At the r2SCAN level, ScFeC$_{2}$ (Amm2) shows a density of states N(E) averaged over approximately E$_{F}$ ± 0.2 eV of 0.482 states/eV per atom, a mean magnitude of the group velocity on the Fermi surface of 2.686 10⁵ m/s, a DOS spin polarization near E$_{F}$ of -53.21 % and a maximum site-projected spin moment of 1.694 μ_B.

At the optB86b-vdW level, KPbCoH$_{6}$ (Cm) (remark: doubtful) shows an effective mass of electrons of 0.85 m_e.

According to LDA, Fe$_{2}$Ni$_{9}$Sn (P4/mmm) (remark: doubtful: it includes the strain energy of another functional's geometry) has a ΔE$_{f}$ of -0.1 eV/atom.

According to PBEsol, CoNi$_{2}$Ga (P4/mmm) has a softest optical mode frequency at q = 0 (negative if unstable) of 163.1 cm⁻¹.